DFT results

At the DFT-PBE level, Ag2CuAl2 (Immm) shows a density of electronic states g(E) within roughly 0.2 eV on either side of the Fermi level of 0.294 states/eV per atom, a shear modulus (VRH average) of 38.60 GPa, a Young's modulus (Voigt–Reuss–Hill average) of 102.2 GPa, a Poisson's ratio ν_H in the Hill approximation of 0.324, a longitudinal sound velocity v_l (polycrystalline) of 4.613 km s⁻¹ and a transverse elastic wave velocity in the polycrystal of 2.355 km s⁻¹. According to DFT (LDA), a Cᵢ× center in Zr₃O (P6₃22) (in the oxygen-rich limit, using a cell of 24 atoms) (remark: doubtful: it includes the strain energy of another functional's geometry) has an E_f of -1.95 eV. At the r2SCAN+rVV10 level, the (110) surface of Hf2Ta3C5 (I4/mmm) (4.5 Å film) shows an E_vac − E_F of 3.11 eV. According to DFT-PBEsol, In₂AlSc₃N₆ (Pmm2) has an E_f of -1.12 eV atom⁻¹. At the PW91 level, ordered CsSnCl₁.₅Br₁.₅ (Amm2) shows an E_f of -1.67 eV atom⁻¹. According to DFT-PBE, ordered Pt₂Ge₀.₅Si₀.₅(010) (C2/m) (6.0 Å slab) has an E_vac − E_F of 4.93 eV. At the MACE-MPA-0+D3(BJ) (machine-learned potential) level, ordered ScAl₀.₅Ga₀.₅O₃ (R3) shows an E_f of -3.18 eV atom⁻¹. When CdS (F-43m) is measured, the band gap is 2.42 eV (sphalerite, 298 K). At the HSE06@PBE level, zincblende CdS shows a calculated E_gap of 1.92 eV. At the r2SCAN+D3(BJ) level, a P(S) center (next to 3 Nb) in ordered Ta₀.₅Nb₀.₅Se₀.₅S₀.₅Te (P3m1) (on 1 of 6 sublattice sites) shows a length of lattice vector a of 3.544 Å, a lattice constant c of 26.62 Å, a doped-site bond distance d_avg, averaged over the 3 nearest neighbours of 2.442 Å and a change in cell volume per atom of 0.409 %. According to HSE06@PBE, Mg8ZnCdO10 (C2/m) has a calculated E_gap of 4.51 eV. According to DFT-r2SCAN, FeLaSi (P4/nmm) has a density of electronic states g(E) within roughly 0.4 eV on either side of the Fermi level of 0.819 states/eV per atom. According to DFT-PBEsol, a (110) film of LiCl (about 7 Å thick, with Na for the outermost Li) has an electron affinity of 1.45 eV. At the SevenNet-0+D3(BJ) (machine-learned potential) level, the (100) surface of BPS4 (I-4) (7.9 Å film) shows an E_surf of 0.57 J/m². According to DFT-PBEsol, CuAgS (Cmcm) has an E_f of -0.10 eV atom⁻¹. At the DFT-PBEsol level, GaAuLi₂(110) (F4̄3m) (8.7 Å slab) shows a mean nearest-neighbour distance of 2.608 Å, an extent of the slab's atomic coordinates along the surface normal of 6.881 Å and a minimum nearest-neighbour distance of 2.556 Å. At the DFT-PBE level, an Asᵢ× center in Al₅GaP₂As₄ (Cm) (36-atom host supercell) shows a largest displacement magnitude among host-lattice atoms of 1.091 Å.